Simulation summary

## dehydrated a-SiO2 surface carrying free OH groups (1.4 per nm²) alongside strained, exposed Si atoms, N atom (bonded to 2 C and Si) of intact adsorbed SiMe2(NMe2)2, surface concentration Γ = 0.69 nm⁻²
r2SCAN ΔSCF on r2SCAN+rVV10 geometries results
remark: not checked against measurements; one small patch, and a learned potential made the glass; the surface is metastable, as it has a lower form
N 1s BE shift referenced to N attached to 2 C and one Si in BDMADMS vapor: 1.37 eV
initial-state component of the N 1s chemical shift with respect to N with one Si and 2 C neighbours in bis(dimethylamino)dimethylsilane vapour: 1.99 eV
final-state contribution to the N 1s binding-energy shift relative to N bonded to 2 C and Si in gas-phase SiMe2(NMe2)2: -0.62 eV

## 180° domain wall on the (100) plane of Pca2_1 Hf0.5Zr0.5O2, with the tetragonal pattern kept and the polar layers in register, cations ordered in planes that alternate along c, at +1% biaxial strain across the polar axis
r2SCAN+rVV10 results
remark: not checked against measurements
calculated E_gap (of a single domain, on the supercell's k-mesh): 4.49 eV
calculated E_gap (with the walls, on the supercell's k-mesh): 4.23 eV
valence-band offset relative to a single domain: 0.16 eV
conduction band edge energy referenced to the single-domain conduction band edge: -0.10 eV